Computed values

Calculations on bis(ethylcyclopentadienyl)ruthenium adsorbed on amorphous Si3N4 with 4.3 NH2 and 4.3 NH per nm² (1.16 nm² cell) with transition-state theory on r2SCAN+rVV10 (remark: not checked against measurements; crowded by its periodic images; one patch of a glass that a learned potential made; the slab has a lower form) yield a molecular desorption activation energy from the local Arrhenius slope at 250 °C of 0.81 eV, a log10 of the prefactor of molecular desorption in s⁻¹ at 250 °C of 17.6, a log10(k_des/s⁻¹) for molecular desorption at 150 °C of 8.0, a log10(k_des/s⁻¹) for molecular desorption at 250 °C of 9.8, a log10(k_des/s⁻¹) for molecular desorption at 350 °C of 11.0 and a log10(k_des/s⁻¹) for molecular desorption at 450 °C of 11.9. With LC-ωPBE-D3(BJ)/SMD//B3LYP-D4, we obtain for Si–O bond cleavage in Si(OSiH3)(OH)F-OSiH3 (a cluster model of SiO2) by HF in aqueous solution (3 further explicit waters, etchant at 1 mol/L, associative path) (remark: this method missed its lab check; the change with temperature is unreliable) a base-10 logarithm of the per-bond Eyring rate in s⁻¹ at 80 °C and an etchant concentration of 1 mol L⁻¹ of 4.1. Calculations on the aqueous cleavage of the Si-O bond of Si(OH)3-OB(OH)3⁻ (a cluster model of borosilicate glass) by acid hydrolysis with H3O⁺ (3 further explicit waters, etchant at 1 mol/L, associative path) with r2SCAN-D4/SMD//B3LYP-D4 (remark: this method missed its lab check) yield a Gibbs free energy of activation ΔG‡ at 25 °C for the greatest climb from the reactants or any previously reached minimum of 62.0 kJ mol⁻¹ and a base-10 logarithm of the per-bond Eyring rate in s⁻¹ at 25 °C and an etchant concentration of 1 mol L⁻¹ of 1.9. With r2SCAN on HSE06 geometries, we obtain for C on O's site in α-Al2O3 in R-3c (charge +3, spin 1/2, about C1 symmetry, nucleus: O with 4 Al at 1.85 to 2.00 Å, 2.51 Å from the atom with the most spin) a ¹⁷O quadrupolar coupling constant CQ of 2.71 MHz and a Voronoi atomic spin population ρ of 0.042 electrons. Calculations on an O atom (bonded to 2 Ga and 1 Zn; 3.15 Å from the defect) at an O vacancy holding one H (charge +1; as H on metal; the missing O was bonded to 2 Ga and 2 Zn; nearest metals Ga at 1.8 Å, Zn at 2.0 Å, Ga at 2.5 Å, Zn at 2.7 Å and Zn at 2.9 Å) in a-Ga-Zn-O (cation ratio Ga:Zn = 1:1) with r2SCAN (remark: not checked against measurements; a learned potential made the glass; without the cell's charged background, about 0.2 eV higher per unit of positive charge; with the core hole its sign may differ) yield an O 1s binding energy shift without final-state effects, relative to the O average in the defect-free film of -0.39 eV and an initial-state contribution to the O 1s binding energy shift, referenced to the same atom with no defect present of 0.01 eV. Calculations on a free-standing (111) slab, 0.69 nm thick, of tetragonal TiAl in P4/mmm (indices of the four-atom cell, 3 atomic layers, 300 K, current along [1-10]) with RPBE on rescaled r2SCAN geometries (remark: not checked against measurements; functionals differ widely on its moments) yield a width-normalized ballistic conductance at ΔEF = -0.2 eV of 4.58 G₀/nm, a width-normalized ballistic conductance at ΔEF = -0.1 eV of 4.67 G₀/nm, a width-normalized ballistic conductance at ΔEF = +0.1 eV of 5.35 G₀/nm and a width-normalized ballistic conductance at ΔEF = +0.2 eV of 5.88 G₀/nm. Calculations on a surface Al atom (bonded to 6 Ni and 4 Al, and to I of the adsorbate; 0.1 Å below the adsorbate-free surface's top heavy atom) beside reacted HI (split into I (on Al and Ni) and H (on Ni)) on bare NiAl(110) (coverage 1.08 per nm²) with r2SCAN on r2SCAN+rVV10 geometries (remark: other products may be lower) yield a ground-state q_Bader(Al) of 1.77 e and a final-state Bader charge of Al, including the core-hole charge of 0.19 e. With HSE06 on r2SCAN geometries, we obtain for an O atom (bonded to 3 In and 1 Ga; to 2 In and 1 Ga without the defect; 2.93 Å from the defect) at interstitial H (charge -1; as H on metal; nearest metals In at 1.8 Å, In at 1.9 Å, Ga at 3.1 Å, Ga at 3.3 Å and In at 3.3 Å) in amorphous mixed oxide of indium, gallium and zinc in the atomic proportions 10:1:1 (remark: such values missed their lab check; a learned potential made the glass; usually not the lowest form at this charge; includes a lasting rearrangement of the glass) a ¹⁷O quadrupole coupling constant (C_Q) of 3.23 MHz. With ωB97M-V//ωB97X-D3(BJ), we obtain for gaseous BCl(NEtMe)⁻ (anion of: chloro(ethylmethylamido)boron) a ground-state spin multiplicity (2S + 1) of 1. Calculations on arsenic replacing gallium in β-Ga2O3 (octahedral Ga site, neutral, 1e20 defects/cm³, averaged over directions) with r2SCAN + T-matrix and Boltzmann transport (remark: this method missed its lab check; probably a little high, from the phonon mesh) yield a phonon thermal conductivity degradation (T = 300 K) of 12 % and an increase in inverse thermal conductivity at room temperature of 7.0 m K/kW. Calculations on a Ta atom (bonded to 6 C at 2.20 to 2.27 Å; 4.4 Å into the electrode from the electrode's outer plane) in a stack of m-phase HfO2(001) contacted on both sides by TaC(001) with LAK ΔSCF on r2SCAN geometries (remark: atoms' shifts narrowly missed their lab check; one small model of the interface) yield an offset of the solid's Fermi-referenced Ta 4f binding energy from the vacuum-referenced Ta 4f ionization energy of gaseous TaF5 of -11.85 eV and a Ta 4f core-level shift (CLS) with respect to the mean line inside the electrode of 0.00 eV. Calculations on gaseous MoCl2Br2 (name: dibromodichloromolybdenum) with ωB97M-V without VV10//ωB97X-D3(BJ) yield a molecular dipole moment of 0.10 D.